DFT results

Q: What does HSE06 give for neutral V_Se in LaYGeSe [R3m, No. 160] (supercell size: 28 atoms)?
A: The N(E) within ~0.4 eV of EF is 0.239 states/eV per atom.

Task: estimate the PBEsol result for neutral V_Ta in HfTaFe₄ [F-43m, No. 216] (24-atom supercell, referenced to the pure elements).
Answer: formation energy 2.90 eV

Q: What does PET-OMat-S (machine-learned potential) give for the (110) surface of CoPt2Ni [Pmm2] (6.5 Å film)?
A: The surface formation energy is 1.75 J/m^2.

Task: estimate the HSE06 result for the (11-20) HfTeH₂ surface [R3m, No. 160] (8.9-Å-thick slab).
Answer: computed direct band gap 1.524 eV

Q: What does r2SCAN give for the (10-10) La₃RhPt₂Sn₃ surface [P-62m, No. 189] (13.1-Å-thick slab)?
A: The electron work function is 2.72 eV.

Q: What does HISS give for VRh2Ga [I4/mmm]?
A: The net magnetization is 0.36 μ_B/atom.

Q: What does PBEsol give for Nb₈W₂Mo [C2/m, No. 12]?
A: The N(E) within ~0.4 eV of EF is 1.005 states/eV per atom.

Q: What does r2SCAN give for neutral V_P in LiSrP [P6₃/mmc, No. 194] (supercell size: 24 atoms)?
A: The mean radial shift ⟨Δr⟩ of the defect's first neighbours (negative if inward) is 0.018 Å and the maximum host-atom displacement is 0.066 Å.

Task: estimate the HSE06 result for the (001) CoAsTe surface [P2₁3, No. 198] (5.9-Å-thick slab).
Answer: average distance from each atom to its closest neighbor 2.349 Å, height difference between the highest and lowest nuclei in the film 4.468 Å and shortest interatomic distance d_min 2.262 Å

Task: estimate the HSE06 result for the (101) surface of HfCoGe2 [P4/nmm] (10.4 Å film).
Answer: electron work function 4.80 eV

Task: estimate the SevenNet-l3i5 (machine-learned potential) result for BaSr3Pt4In8 [Cm].
Answer: isotropic shear modulus μ (Hill approximation) 13.21 GPa, aggregate Young's modulus Y (VRH) 36.14 GPa, ω_max(Γ) of the simulation cell 124.9 cm^-1, BaPtIn₂–SrPtIn₂ mixing energy (Cmcm endmembers as reference) 4.785 meV per atom, ν (Hill average) 0.368 and speed of sound (longitudinal, polycrystalline) 2.739 km/s

Task: estimate the r2SCAN result for MgIn2 [C2/c].
Answer: N(E) within ~0.4 eV of EF 0.376 states/eV per atom

Task: estimate the BEEF-vdW result for Sc₂PdPt₈Bi [I4/mmm, No. 139] (far configuration).
Answer: N(E) within ~0.4 eV of EF 0.527 states/eV per atom

Q: What does r2SCAN+rVV10 give for Ni_Mn in MnBiAsO₅ [P-1, No. 2] (1/4 substitution) (remark: doubtful: it includes the strain energy of another functional's geometry)?
A: The energy of substitution is 1.84 eV.

Task: estimate the PBEsol result for O_N (next to 2 Nb and 4 W) in NbW₂CN₂ [Amm2, No. 38] (O doping level: 10%).
Answer: N(E) within ~0.4 eV of EF 0.346 states/eV per atom

Task: estimate the MACE-MPA-0 (machine-learned potential) result for the (100) BaMgBi₂ surface [P4/nmm, No. 129] (7.0-Å-thick slab).
Answer: surface formation energy 0.51 J/m^2